{"compound": "Nb₂VC₂", "space_group": "C2/m", "system": "(001)-oriented surface, film thickness 5.5 Å", "method": "DFT-HSE06", "remark": "doubtful: it includes the strain energy of another functional's geometry", "surface energy σ [J/m²]": 2.76}
{"compound": "VO₂(R)", "system": "(101)-oriented surface, film thickness 7.2 Å", "method": "DFT-PBEsol", "surface energy σ [J/m²]": 1.09}
{"compound": "Hf₂Ge", "space_group": "I4/mcm", "system": "(101)-oriented surface, film thickness 10.2 Å", "method": "SCAN", "remark": "doubtful: it includes the strain energy of another functional's geometry", "surface energy σ [J/m²]": 2.19}
{"compound": "SnTe₅", "space_group": "P2/m", "system": "(100)-oriented surface, film thickness 11.0 Å", "method": "optPBE-vdW", "remark": "doubtful: it includes the strain energy of another functional's geometry", "surface energy σ [J/m²]": 0.39}
{"compound": "Rh₂Zn", "space_group": "I4/mmm", "system": "(001)-oriented surface, film thickness 21.9 Å", "method": "DFT-PBEsol", "surface energy σ [J/m²]": 2.94}
{"compound": "CrCoB", "space_group": "Fmmm", "system": "(110)-oriented surface, film thickness 5.3 Å", "method": "DFT-PBEsol", "surface energy σ [J/m²]": 3.37}
{"compound": "Hg₂ZnTe₃", "space_group": "P3m1", "system": "(11-20)-oriented surface, film thickness 4.5 Å", "method": "DFT (LDA)", "remark": "doubtful: it includes the strain energy of another functional's geometry", "surface energy σ [J/m²]": 0.24}
{"compound": "C54 TiGe₂", "system": "(010)-oriented surface, film thickness 4.3 Å", "method": "SevenNet-0 (machine-learned potential)", "surface energy σ [J/m²]": 0.91}
{"compound": "MoAl", "space_group": "Fd-3m", "system": "(001)-oriented surface, film thickness 4.6 Å", "method": "EAM (force field)", "surface energy σ [J/m²]": 1.64}
{"compound": "PuRh3", "space_group": "Pm-3m", "system": "(111) surface, 9.1 Å film", "method": "MACE-MPA-0 (machine-learned potential)", "surface energy σ [J/m²]": 1.54}
{"compound": "AgCuNiSn", "space_group": "R-3m", "system": "(10-10)-oriented surface, film thickness 3.8 Å", "method": "DFT-HSE06", "remark": "doubtful: it includes the strain energy of another functional's geometry", "surface energy σ [J/m²]": 1.11}
{"compound": "YHOSe", "space_group": "P2₁/m", "system": "(010)-oriented surface, film thickness 13.8 Å", "method": "MACE-MPA-0 (machine-learned potential)", "surface energy σ [J/m²]": 0.61}
{"compound": "Ba2PbF6", "space_group": "Immm", "system": "(001) surface, 12.8 Å film", "method": "vdW-DF", "remark": "doubtful: it includes the strain energy of another functional's geometry", "surface energy σ [J/m²]": 0.63}
{"compound": "SrGaAlSe₄", "space_group": "P4/nbm", "system": "(101)-oriented surface, film thickness 7.2 Å", "method": "HSE12", "remark": "doubtful: it includes the strain energy of another functional's geometry", "surface energy σ [J/m²]": 0.59}
{"compound": "CuPSe", "space_group": "Pnma", "system": "(001)-oriented surface, film thickness 5.4 Å", "method": "r2SCAN+SOC", "remark": "doubtful: it includes the strain energy of another functional's geometry", "surface energy σ [J/m²]": 0.97}
{"compound": "MgZrCo", "space_group": "Cmcm", "system": "(001) surface, 11.9 Å film", "method": "DFT-PBEsol", "surface energy σ [J/m²]": 1.69}